## rhombohedral MgZrO3 in R-3
r2SCAN results
shear modulus: 77 GPa
Young's modulus: 198 GPa

## tetragonal Ta2Si in I4/mcm
r2SCAN results
shear modulus: 124 GPa
Young's modulus: 315 GPa

## hexagonal Pt9Cu3B5 in P-62m
r2SCAN results
shear modulus: 43 GPa
Young's modulus: 123 GPa

## epsilon-Cu3Sb in Pmmn
r2SCAN results
shear modulus: 25 GPa
Young's modulus: 70 GPa

## orthorhombic CdZn4TeSe4 in Imm2
r2SCAN results
shear modulus: 25 GPa
Young's modulus: 66 GPa

## Mn3Fe9Rh in P1
r2SCAN results
shear modulus: 64 GPa
Young's modulus: 166 GPa

## orthorhombic NbSi in Cmcm
PBEsol results
shear modulus: 104 GPa
Young's modulus: 265 GPa

## CuPt-ordered GaAlAs2
PBEsol results
shear modulus: 41 GPa
Young's modulus: 103 GPa

## orthorhombic Na2ZnCl4 in Pnma
r2SCAN+rVV10 results
shear modulus: 9 GPa
Young's modulus: 24 GPa

## triclinic Li24CuNb7O28 in P1
r2SCAN results
shear modulus: 51 GPa
Young's modulus: 129 GPa

## monoclinic Ba2Ti13O22 in Cc
r2SCAN+U results
shear modulus: 81 GPa
Young's modulus: 207 GPa

## cubic MgCo7Si16 in Fm-3m
r2SCAN results
shear modulus: 67 GPa
Young's modulus: 178 GPa